TiMn<sub>2</sub>Pt<sub>3</sub>(010) (Cmmm), 5.9 Å thick film
functional: r²SCAN
remark: not the ground state; doubtful
surface formation energy: 2.0 J/m^2

Fe<sub>3</sub>Co<sub>2</sub>Pt<sub>4</sub>(100) (C2/m), 7.9 Å thick film
functional: r²SCAN
remark: doubtful: it includes the strain energy of another functional's geometry
surface formation energy: 2.2 J/m^2

Nb<sub>2</sub>Mo(001) (I4/mmm), 4.9 Å thick film
functional: MS-B86bl
remark: doubtful: it includes the strain energy of another functional's geometry
surface formation energy: 2.5 J/m^2

LaRu2NiGa4 (R-3m), (10-10) surface, 3.6 Å film
functional: r²SCAN+rVV10
remark: doubtful: it includes the strain energy of another functional's geometry
surface formation energy: 1.7 J/m^2

BaSn<sub>2</sub>O<sub>3</sub>(110) (C2/c), 15.0 Å thick film
functional: r²SCAN+D3(BJ)
surface formation energy: 0.6 J/m^2

AgInTiS<sub>3</sub>(010) (Cmcm), 15.1 Å thick film
functional: r²SCAN
remark: doubtful: the k-mesh, or the interpolation on it, may be too coarse
surface formation energy: 0.5 J/m^2

Na<sub>3</sub>AuO<sub>2</sub>(100) (P4<sub>2</sub>/mnm), 14.5 Å thick film
functional: SOGGA
remark: doubtful: it includes the strain energy of another functional's geometry
surface formation energy: 0.5 J/m^2

ZrTiO4 (C2/m), (001) surface, 7.2 Å film
functional: rigid-ion Morse (force field)
surface formation energy: 2.6 J/m^2

Rb<sub>2</sub>VSe<sub>5</sub>(001) (C2), 14.8 Å thick film
functional: MACE-MPA-0 (machine-learned potential)
remark: not the ground state
surface formation energy: 0.2 J/m^2

Pb<sub>3</sub>SnS<sub>4</sub>(10-10) (R-3m), 3.6 Å thick film
functional: r²SCAN
surface formation energy: 0.4 J/m^2

Mn3Ge2 (R-3m), (10-11) surface, 8.4 Å film
functional: PET-OMat-S (machine-learned potential)
surface formation energy: 1.5 J/m^2

Pt<sub>2</sub>CuGa(100) (I4/mmm), 7.9 Å thick film
functional: HSE06
remark: doubtful: it includes the strain energy of another functional's geometry
surface formation energy: 1.8 J/m^2

TiNiGeSi (Pmn21), (100) surface, 5.8 Å film
functional: PBEsol
surface formation energy: 1.4 J/m^2

Ca2AsH (P4/nmm), (001) surface, 8.1 Å film
functional: HSE03
remark: doubtful: it includes the strain energy of another functional's geometry
surface formation energy: 0.6 J/m^2

Ag<sub>3</sub>Al(001) (C2/c), 4.7 Å thick film
functional: MACE-MPA-0 (machine-learned potential)
surface formation energy: 0.7 J/m^2

IrCu(100) (C2/m), 17.1 Å thick film
functional: r²SCAN+SOC
surface formation energy: 1.9 J/m^2

CrPdAs(010) (Pnma), 3.8 Å thick film
functional: r²SCAN
surface formation energy: 1.1 J/m^2

CsAgCl2 (P4/nmm), (001) surface, 9.7 Å film
functional: HSE06
surface formation energy: 0.1 J/m^2

RuRh<sub>4</sub>Al<sub>5</sub>(101) (P4/mmm), 11.7 Å thick film
functional: optPBE-vdW
remark: doubtful: it includes the strain energy of another functional's geometry
surface formation energy: 2.7 J/m^2

Sc<sub>2</sub>Ni<sub>2</sub>Si(100) (Immm), 3.9 Å thick film
functional: r²SCAN+rVV10
surface formation energy: 2.1 J/m^2

Pt<sub>2</sub>Ni(001) (I4/mmm), 5.5 Å thick film
functional: PET-OMat-S (machine-learned potential)
surface formation energy: 1.8 J/m^2

HfNbN<sub>2</sub>(110) (Pbcm), 8.0 Å thick film
functional: BEEF-vdW
remark: doubtful: it includes the strain energy of another functional's geometry
surface formation energy: 2.4 J/m^2

La5AgZn4 (P4/mmm), (110) surface, 7.9 Å film
functional: HSE12s
remark: doubtful: it includes the strain energy of another functional's geometry
surface formation energy: 0.8 J/m^2

Rb2CuTaSe4 (Fddd), (010) surface, 17.3 Å film
functional: optB88-vdW
remark: doubtful: it includes the strain energy of another functional's geometry
surface formation energy: 0.4 J/m^2

NaAuSe<sub>2</sub>(010) (P2<sub>1</sub>/c), 12.5 Å thick film
functional: PBEsol
surface formation energy: 0.7 J/m^2

InGaAsSb(010) (Cm), 8.6 Å thick film
functional: r²SCAN
surface formation energy: 0.5 J/m^2

HgBiAs (P3m1), (11-20) surface, 10.2 Å film
functional: LDA
remark: doubtful: it includes the strain energy of another functional's geometry
surface formation energy: 0.4 J/m^2

RuCo<sub>2</sub>Ni<sub>2</sub>Al<sub>5</sub>(010) (Amm2), 8.0 Å thick film
functional: r²SCAN
remark: doubtful: it includes the strain energy of another functional's geometry
surface formation energy: 2.2 J/m^2

TlAlPo<sub>2</sub>(101) (I4/mcm), 5.4 Å thick film
functional: PET-MAD-S 1.6 (machine-learned potential)
surface formation energy: 0.2 J/m^2

W<sub>4</sub>Rh<sub>5</sub>Zn(101) (P4/mmm), 8.2 Å thick film
functional: r²SCAN
surface formation energy: 3.0 J/m^2

PdBiAs(001) (P2<sub>1</sub>3), 12.7 Å thick film
functional: SCAN+rVV10
remark: doubtful: it includes the strain energy of another functional's geometry
surface formation energy: 0.8 J/m^2

Au8Ga2Sb (C2/m), (110) surface, 7.5 Å film
functional: r²SCAN
remark: doubtful: it includes the strain energy of another functional's geometry
surface formation energy: 0.5 J/m^2